indium-doped germanium (Fd-3m) with a substitutional dopant concentration of 8.1×10²⁰ cm⁻³ (1.85 at.%) (periodic array of neutral dopants, at the undoped r2SCAN lattice, no spin-orbit coupling, conduction band edge taken at L) was studied in LAK on r2SCAN geometries (remark: not checked against measurements), where its zone-folding-corrected Fermi velocity ratio vF(doped)/vF(undoped band) equals 0.99, its fraction of spectral weight remaining in the unfolded band at the Fermi surface (FS) equals 83 %, its fraction of the band's weight on indium at the Fermi surface equals 7.0 % and its Fermi-surface band character from the original atom on the dopant site, before substitution equals 1.9 %. Within RPBE//rev-vdW-DF2, the reaction 2 RuAl(s) + AlH(CH3)2(g) → Ru2Al3(s) + 1/4 C(s) + 7/4 CH4(g) (remark: this method missed its lab check, putting depositions too far uphill) is found to have a ΔE_elec of reaction of -2.33 eV, a Gibbs reaction energy at 200 °C, all gases at 1 bar each of -2.28 eV, a Gibbs reaction energy at 300 °C, all gases at 1 bar each of -2.30 eV and a Gibbs reaction energy at 400 °C, all gases at 1 bar each of -2.30 eV. Within transition-state theory on ωB97M-V//r2SCAN+rVV10, the reaction O-H* + HfCp(OMe)3 → O-Hf(C5H5)(OMe)2* + MeOH (HfCp(OMe)3 = (cyclopentadienyl)trimethoxohafnium) at a full inhibitor layer of (dimethylamino)trimethylsilane (bound by SiMe3(NMe2) + H* → SiC3H9* + C2H7N; 2.8 per nm²), less one molecule per cell, on amorphous SiO2 with 4.1 OH/nm² (1.45 nm² cell, gas at 10 Pa) (remark: not checked against measurements; one patch of a glass that a learned potential made; the slab has a lower form; with estimated vibrations) is found to have an Ea(from adsorbed state, 250 °C) in the Arrhenius rate law of 0.03 eV, a log10 of the forward rate constant from the adsorbed state (s⁻¹) at 250 °C of 9.0, a log10 of the back-reaction rate constant in s⁻¹ at 250 °C of 7.1, a −kB d ln k_des/d(1/T) of the gaseous product at 250 °C of 0.56 eV, a common logarithm of k_des in s⁻¹ for the volatile product at 250 °C of 11.5 and a decadic logarithm of the reaction probability per incident molecule at 250 °C of -2.3. the formation of trigonal bipyramidal [Hf(OH)4(H2O)] (singlet) from distorted octahedral [Hf(OH)4(H2O)2] (singlet) in water (balanced by liquid water) was studied in LC-ωPBE-D3(BJ)/SMD//B3LYP-D4 with no outer waters (remark: not checked against measurements), where its standard Gibbs energy difference (products − reactants) at 25 °C equals 7.1 kJ mol⁻¹. Within r2SCAN+rVV10//rev-vdW-DF2, the reaction CH2CH* → C2H2* + H* on W(110) (remark: not checked against measurements) is found to have a reaction energy E_rxn, non-interacting separate adsorbates of -1.52 eV. the CsCl-type RuAl Σ3 (111)[1-10] symmetric tilt boundary with Co replacing Ru (3.24 solute atoms per nm²) was studied in DFT-r2SCAN (remark: the functionals differ on the solute's moment), where its magnetic moment at the Co solute site equals 1.11 μB. Within rev-vdW-DF2 on r2SCAN+rVV10 geometries, the reaction Si-O + NH3 → Si-NH2 + H-O of one molecule with one Si-O bond in amorphous SiO2 (OH/Si = 1/6, modeled as Si36O75H6) (mean over 3 typical bonds) (remark: the same calculation in r2SCAN+rVV10 missed its lab check on reaction energies; the glass is a bond-switching model) is found to have a reaction energy ΔE referenced to the isolated molecule and the bare glass, negative if favorable of 0.88 eV. Within rev-vdW-DF2, D022 Al3Ti (I4/mmm) is found to have a minimum Al-Al distance of 2.710 Å and a shortest aluminum-titanium distance of 2.710 Å. gaseous GaMe2(NMe2) (name: (dimethylamido)dimethylgallium) was studied in ωB97X-D3(BJ), where its center–ligand internuclear distance R(Ga–C) equals 1.966 Å, its interatomic distance d(Ga-N) equals 1.831 Å, its ∠C–Ga–C equals 127 degrees and its θ_C-Ga-N equals 116 degrees. Within r2SCAN+rVV10, the band of the twist of BH2 bonded to Ge and Si (one mode per cell) at the reacting site after the step BH3(g) → BH2* + H* (at the two atoms of one dimer (bare Si and bare Ge)) on H/Si(001)-(2×1) (fully covered apart from the reacting sites) (2.4 nm² cell) (remark: not checked against measurements; this method's intensities are noisy on Si and Ge, and weak ones by twofold or more; the product may have lower forms) is found to have an IR band intensity per simulation cell (electric field along the surface normal) of 0.1 km/mol. Within scalar-relativistic MP2, a free pair of neutral potassium and molybdenum atoms (lowest electronic state found, relative to the separate atoms) (remark: not checked against measurements) is found to have an interaction energy ΔE_int at 0.8 Å of 315.0 eV, an interaction energy ΔE_int at 0.9 Å of 194.1 eV, an interaction energy ΔE_int at 1 Å of 124.3 eV, an interaction energy ΔE_int at 1.1 Å of 81.99 eV, an interaction energy ΔE_int at 1.2 Å of 54.70 eV and an interaction energy ΔE_int at 1.3 Å of 37.02 eV. Within PBE0-D3(BJ), gaseous Zn(OAc)2 is found to have a Zn-O bond length (central atom to ligand) of 2.010 Å, an IAO charge on the central Zn of 1.47 e and a Bader charge of the central Zn atom of 1.34 e. Within ωB97M-V//ωB97X-D3(BJ), gaseous Ni(CO)3(CNMe) (name: tricarbonyl(methyl isocyanide)nickel) (remark: not checked against measurements; the double hybrid and the other functionals disagree; the ion is at best metastable; a dipole-bound anion wouldn't show in this basis) is found to have an adiabatic electron affinity EA_ad of -0.20 eV. Within r2SCAN+rVV10, one Ru atom on free-standing monolayer h-BN with a 21.8° tilt boundary of pentagons and heptagons, with B-B bonds (at the transition state for passing through) is found to have a vertical displacement from the sheet midplane, upward positive of 0.50 Å, a q_Bader(Ru) of 0.03 e, a Hirshfeld magnetic moment of Ru of 0.00 μB, a net magnetic moment (spin) of 0 μB, a r_min(Ru–B) of 1.91 Å and a r_min(Ru–N) of 1.92 Å. A pair made of a germanium vacancy and the hydrogen interstitial (V_Ge–H_i) in quartz-type GeO2 (in its lowest form at each charge) was studied in DFT-HSE06 (remark: the supercell may bias an open shell's anisotropy; not checked against measurements), where its minimum principal component of the elastic dipole tensor for q = 0 (positive = expansive) equals -11.2 eV, its intermediate eigenvalue of the elastic dipole tensor in charge state 0 (positive for lattice expansion) equals -1.4 eV and its largest eigenvalue of the defect force-dipole tensor at charge 0 (positive when the defect expands the lattice) equals 7.3 eV. Within r2SCAN with semicore states, a Zn atom (bonded to 4 O at 1.91 to 2.09 Å) in amorphous In-Zn-O with In:Zn = 1:1 (defect-free, quenched sample 4) (remark: such values missed their lab check; a learned potential made the glass) is found to have a ⁶⁷Zn C_Q of 17.1 MHz. IrAl (CsCl prototype), Σ3 (111)[1-10] symmetric tilt grain boundary, Mn on Al site (one solute atom per 0.62 nm²) was studied in RPBE (remark: not checked against measurements), where its minimum segregation energy over all sites, relative to a substitutional site in bulk IrAl (negative if bound) equals -0.03 eV. Within scalar-relativistic CCSD(T), a free pair of neutral chlorine and rhenium atoms (lowest electronic state found, head-on collision, by centre-of-mass energy) (remark: not checked against measurements) is found to have a turning-point distance for a collision energy of 300 eV of 0.828 Å, a turning-point distance for a collision energy of 1000 eV of 0.592 Å and a turning-point distance for a collision energy of 3000 eV of 0.4192 Å. Within r2SCAN-D4/SMD//B3LYP-D4 with no outer waters, the aqueous equilibrium [ZrF3(H2O)5]⁺ + F⁻ ⇌ [ZrF4(H2O)4] + H2O (remark: the same calculation in ωB97M-V/SMD missed its lab check; the method's mean absolute error on like measurements is 8.8 log units) is found to have a log₁₀ K_bind (25 °C) of 22.8. Within LAK on r2SCAN geometries, an O atom (bonded to 1 In, 1 Ga and 1 Zn; 3.54 Å from the defect) at interstitial H (charge +1; as a hydroxyl; nearest metals Ga at 2.5 Å, Zn at 2.5 Å, Zn at 2.7 Å, Ga at 2.8 Å and Ga at 3.0 Å) in am-InGaZnO4 (remark: such values missed their lab check; a learned potential made the glass; includes a lasting rearrangement of the glass) is found to have a ¹⁷O QCC (C_Q) of 5.19 MHz. SrCu (P63/mmc) (r2SCAN structure) was studied in r2SCAN with spin–orbit coupling + Boltzmann transport with a constant mean free path (remark: not checked against measurements; without dispersion, so weakly bound layers or chains may lie too far apart), where its orbital MR (B ⊥ I, Bλ = 100 T nm, three-axis average) equals 3.4 %, its orbital MR (B ⊥ I, Bλ = 1000 T nm, three-axis average) equals 70 %, its three-axis-averaged longitudinal orbital magnetoresistance at Bλ = 100 T·nm equals 1.1 % and its three-axis-averaged longitudinal orbital magnetoresistance at Bλ = 1000 T·nm equals 21 %. Within PBEsol + Kubo-Greenwood, structurally amorphous PtAl (melt-quenched, atoms at rest) (remark: the same calculation in r2SCAN missed its lab check on glasses; a learned potential made the glass) is found to have a residual dc resistivity of 132 μΩ cm. Within DFT-r2SCAN, lithium diffusion by exchange with a vacancy in WSi2 (I4/mmm) (on Si's site, paired with a vacancy of Si) (remark: not checked against measurements; activation energies built on it missed their lab check) is found to have a migration barrier within the (001) plane of 0.42 eV, an upper bound on the 3D migration barrier of 2.13 eV and a highest saddle-point energy for solute jumps, relative to the most stable solute–vacancy pair of 0.27 eV. Within optB88-vdW//rev-vdW-DF2, N2H4 on O/Ru(0001) at an O precoverage of 5.9 atoms/nm² (1.02 nm² cell) (remark: the same calculation in rev-vdW-DF2 missed its lab check on clean surfaces) is found to have an E_ads (negative if bound) of -1.75 eV and a ΔΔE_ads vs. clean surface (positive = weaker binding) of -0.07 eV. Substitutional Mn in cubic carbon (Fd-3m) (charge -1) was studied in DFT-HSE06 (remark: from a small supercell, whose images affect the defect strongly), where its Mn self-force constant (same in all directions) equals 47.4 eV/Å². Within DFT-r2SCAN, an O atom (bonded to 1 In, 1 Ga and 1 Zn at 1.82 to 2.09 Å) in amorphous phase of In-Ga-Zn-O with 2:1:2 cation stoichiometry (defect-free, quenched sample 4) (remark: such values missed their lab check; a learned potential made the glass) is found to have a ¹⁷O QCC (C_Q) of 4.74 MHz and a ηQ of 0.30. Within DFT-r2SCAN, GaAs (F-43m) (in compression along [111], other stresses relaxed) (remark: past the first instability in r2SCAN) is found to have a dilatation ΔV/V0 at an applied compressive strain of 20% of -10.1 %, a dilatation ΔV/V0 at an applied compressive strain of 22% of -10.6 % and a dilatation ΔV/V0 at an applied compressive strain of 24% of -10.8 %. the gas-phase dissociative ionization e⁻ + Ir(EtCp)2 → Ir(EtCp)⁺ + EtCp + 2 e⁻ was studied in PBE0-D3(BJ)//ωB97X-D3(BJ) (remark: not checked against measurements), where its 0 K thermochemical limit for the reaction equals 10.81 eV. Within RPBE, Σ3 [1-10] asymmetric tilt grain boundary with (77-5)/(-1 -1 11) boundary planes in fcc Au (remark: the same calculation in r2SCAN missed its lab check) is found to have an EGB of 0.230 J m⁻². Within HSE06 ΔSCF on r2SCAN geometries, an In atom (with a share of the trapped electrons; neighbours O at 2.08, 2.21, 2.26, 2.28 and 2.37 Å; nearest metal Ga at 2.80 Å; 1.86 Å from the defect) at an O vacancy (charge 0; the missing O was bonded to 1 In, 1 Ga and 2 Zn; nearest metals Ga at 1.7 Å, In at 1.9 Å, Zn at 2.0 Å, Zn at 2.6 Å and Ga at 2.8 Å) in amorphous phase of In-Ga-Zn-O with 2:1:3 cation stoichiometry (remark: not checked against measurements; a learned potential made the glass; it may ionize in a larger cell) is found to have an In 3d XPS binding energy shift vs. the mean over In atoms in the defect-free film of -0.78 eV. gaseous ZnMe(nBu) (name: butyl(methyl)zinc) was studied in ωB97X-D3(BJ), where its Hirshfeld partial charge on zinc equals 0.47 e, its methyl ligand Hirshfeld charge q(Me) equals -0.24 e and its Hirshfeld charge on the butyl ligand equals -0.23 e. MoOBr/Mo(111) was studied in detailed balance with unit sticking on RPBE//rev-vdW-DF2 (remark: the same calculation in rev-vdW-DF2 missed its lab check on binding energies), where its log10 k_des(200 °C) in s⁻¹ equals -40.0, its log10 k_des(300 °C) in s⁻¹ equals -29.7 and its log10 k_des(400 °C) in s⁻¹ equals -22.6.